First-principles data

| compound | symmetry | method | result |
|---|---|---|---|
| TaTi2Zn | #123 | r²SCAN | abs(CQ) for Ta 382 MHz; highest nuclear quadrupole resonance frequency of tantalum 81.9 MHz; zz component of the Zn electric-field-gradient tensor in its principal axis system 0.70 ×10²¹ V/m²; ηQ(Zn) 0.00; abs(CQ) for Zn 2.07 MHz; highest nuclear quadrupole resonance frequency of zinc 0.622 MHz |
| CGaTi2Zr | #123 | r²SCAN | abs(CQ) for Ti 80.4 MHz; highest nuclear quadrupole resonance frequency of titanium 17.2 MHz; zz component of the Ga electric-field-gradient tensor in its principal axis system 2.91 ×10²¹ V/m²; ηQ(Ga) 0.00; abs(CQ) for Ga 12.0 MHz; highest nuclear quadrupole resonance frequency of gallium 6.01 MHz |
| AsClZn2 | #122 | r²SCAN | abs(CQ) for As 1.92 MHz; highest nuclear quadrupole resonance frequency of arsenic 0.958 MHz; zz component of the Cl electric-field-gradient tensor in its principal axis system 0.87 ×10²¹ V/m²; ηQ(Cl) 0.00; abs(CQ) for Cl 1.72 MHz; highest nuclear quadrupole resonance frequency of chlorine 0.861 MHz |
| CuS2Ti | #160 | r²SCAN | abs(CQ) for Ti 13.5 MHz; highest nuclear quadrupole resonance frequency of titanium 2.88 MHz |
| Rb3Na(BO3)2 | P-3m1 | r²SCAN | abs(CQ) for B 2.61 MHz; highest nuclear quadrupole resonance frequency of boron 1.30 MHz; zz component of the O electric-field-gradient tensor in its principal axis system 4.85 ×10²¹ V/m²; ηQ(O) 0.94; abs(CQ) for O 3.00 MHz; highest nuclear quadrupole resonance frequency of oxygen 0.802 MHz |
| C2Cr4GaZn | #187 | r²SCAN | abs(CQ) for Ga 61.9 MHz; highest nuclear quadrupole resonance frequency of gallium 31.0 MHz; zz component of the C electric-field-gradient tensor in its principal axis system 0.05 ×10²¹ V/m²; ηQ(C) 0.00 |
| Ba2ThHfO6 | I4/m | r²SCAN | abs(CQ) for Th 49.4 MHz; highest nuclear quadrupole resonance frequency of thorium 14.8 MHz; zz component of the Hf electric-field-gradient tensor in its principal axis system -0.088 ×10²¹ V/m²; ηQ(Hf) 0.00; abs(CQ) for Hf 7.15 MHz; highest nuclear quadrupole resonance frequency of hafnium 1.53 MHz |
| Rb2U2VSe6 | C2/m | r2SCAN+rVV10 | abs(CQ) for V 2.62 MHz; highest nuclear quadrupole resonance frequency of vanadium 0.558 MHz |
| ordered In0.5Al0.5F2 | #15 | r²SCAN | abs(CQ) for Al 7.43 MHz; highest nuclear quadrupole resonance frequency of aluminum 2.23 MHz |
| C15H11Br2N3Zn | #15 | r2SCAN+rVV10 | abs(CQ) for Br 161 MHz; highest nuclear quadrupole resonance frequency of bromine 80.9 MHz |
| AgInPdSr | #160 | r²SCAN | abs(CQ) for In 362 MHz; highest nuclear quadrupole resonance frequency of indium 60.3 MHz |
| AlAu6Zn2 | #12 | r²SCAN | abs(CQ) for Al 4.44 MHz; highest nuclear quadrupole resonance frequency of aluminum 1.28 MHz |
| MgNbRh2 | #139 | r²SCAN | abs(CQ) for Nb 9.56 MHz; highest nuclear quadrupole resonance frequency of niobium 1.59 MHz; zz component of the Rh electric-field-gradient tensor in its principal axis system 0.59 ×10²¹ V/m²; ηQ(Rh) 0.00 |
| AuBr6Cs2Cu2 | #12 | r2SCAN+rVV10 | abs(CQ) for Cu 33.3 MHz; highest nuclear quadrupole resonance frequency of copper 17.5 MHz |
| SrMgCu2Ga2 | P-3m1 | r²SCAN | abs(CQ) for Mg 4.65 MHz; highest nuclear quadrupole resonance frequency of magnesium 1.39 MHz; zz component of the Cu electric-field-gradient tensor in its principal axis system 1.12 ×10²¹ V/m²; ηQ(Cu) 0.00; abs(CQ) for Cu 5.94 MHz; highest nuclear quadrupole resonance frequency of copper 2.97 MHz |
| CGeNbTi | #187 | r²SCAN | abs(CQ) for Nb 13.4 MHz; highest nuclear quadrupole resonance frequency of niobium 2.23 MHz; zz component of the C electric-field-gradient tensor in its principal axis system 0.08 ×10²¹ V/m²; ηQ(C) 0.00 |
| Zr2MnNi2 | Immm | r²SCAN | abs(CQ) for Mn 58.4 MHz; highest nuclear quadrupole resonance frequency of manganese 17.0 MHz; zz component of the Ni electric-field-gradient tensor in its principal axis system 3.69 ×10²¹ V/m²; ηQ(Ni) 0.53; abs(CQ) for Ni 14.4 MHz; highest nuclear quadrupole resonance frequency of nickel 7.55 MHz |
| RbVSbI6 | P312 | r2SCAN+U+rVV10 | abs(CQ) for V 0.152 MHz; highest nuclear quadrupole resonance frequency of vanadium 0.033 MHz; zz component of the Sb electric-field-gradient tensor in its principal axis system 0.88 ×10²¹ V/m²; ηQ(Sb) 0.18; abs(CQ) for Sb 11.6 MHz; highest nuclear quadrupole resonance frequency of antimony 3.45 MHz |
| KIn(C2O4)2·4H2O | #88 | r2SCAN+rVV10 | abs(CQ) for In 86.5 MHz; highest nuclear quadrupole resonance frequency of indium 14.4 MHz; zz component of the C electric-field-gradient tensor in its principal axis system 3.79 ×10²¹ V/m²; ηQ(C) 0.36 |
| Ba10CaSr6 | #162 | r²SCAN | abs(CQ) for Ca 1.19 MHz; highest nuclear quadrupole resonance frequency of calcium 0.228 MHz |
| LiIn2GaI4 | P2/m | r2SCAN+rVV10 | abs(CQ) for Ga 1.80 MHz; highest nuclear quadrupole resonance frequency of gallium 0.992 MHz |
| AgCl6TlZn2 | #15 | r2SCAN+rVV10 | abs(CQ) for Zn 8.53 MHz; highest nuclear quadrupole resonance frequency of zinc 2.42 MHz |
| BaO5SnSr2 | #71 | r²SCAN | abs(CQ) for Sr 50.5 MHz; highest nuclear quadrupole resonance frequency of strontium 8.05 MHz; zz component of the Sn electric-field-gradient tensor in its principal axis system -2.99 ×10²¹ V/m²; ηQ(Sn) 0.26 |
| Ba2Zn4GaSn3 | P-4m2 | r²SCAN | abs(CQ) for Ga 35.4 MHz; highest nuclear quadrupole resonance frequency of gallium 17.7 MHz |
| AuNNiSr2 | #123 | r²SCAN | abs(CQ) for Ni 6.28 MHz; highest nuclear quadrupole resonance frequency of nickel 3.14 MHz; zz component of the N electric-field-gradient tensor in its principal axis system -1.80 ×10²¹ V/m²; ηQ(N) 0.00; abs(CQ) for N 0.890 MHz; highest nuclear quadrupole resonance frequency of nitrogen 0.667 MHz |
| CeNiO8V2 | #164 | r2SCAN+U | abs(CQ) for V 0.322 MHz; highest nuclear quadrupole resonance frequency of vanadium 0.069 MHz |
| Cu2AlTeSe2 | Cmc21 | r²SCAN | abs(CQ) for Al 4.21 MHz; highest nuclear quadrupole resonance frequency of aluminum 1.17 MHz; zz component of the Te electric-field-gradient tensor in its principal axis system -14.4 ×10²¹ V/m²; ηQ(Te) 0.76; zz component of the Se electric-field-gradient tensor in its principal axis system 6.54 ×10²¹ V/m²; ηQ(Se) 0.59 |
| CaCuPdSr | #38 | r²SCAN | abs(CQ) for Ca 1.44 MHz; highest nuclear quadrupole resonance frequency of calcium 0.284 MHz; zz component of the Pd electric-field-gradient tensor in its principal axis system -4.05 ×10²¹ V/m²; ηQ(Pd) 0.73; abs(CQ) for Pd 64.6 MHz; highest nuclear quadrupole resonance frequency of palladium 17.9 MHz |
| La3Sb2Sc | #71 | r2SCAN+rVV10 | abs(CQ) for Sb 43.8 MHz; highest nuclear quadrupole resonance frequency of antimony 12.7 MHz |
| As2EuMn2 | #164 | r²SCAN | abs(CQ) for Mn 11.6 MHz; highest nuclear quadrupole resonance frequency of manganese 3.48 MHz; zz component of the As electric-field-gradient tensor in its principal axis system -1.27 ×10²¹ V/m²; ηQ(As) 0.00; abs(CQ) for As 9.54 MHz; highest nuclear quadrupole resonance frequency of arsenic 4.77 MHz |
| Ga2Nb2Ti | #127 | r²SCAN | abs(CQ) for Nb 12.7 MHz; highest nuclear quadrupole resonance frequency of niobium 2.08 MHz; zz component of the Ga electric-field-gradient tensor in its principal axis system -1.78 ×10²¹ V/m²; ηQ(Ga) 0.29; abs(CQ) for Ga 7.37 MHz; highest nuclear quadrupole resonance frequency of gallium 3.74 MHz |
| BaCuO5Pu | #15 | r2SCAN+U | abs(CQ) for Cu 72.5 MHz; highest nuclear quadrupole resonance frequency of copper 36.3 MHz |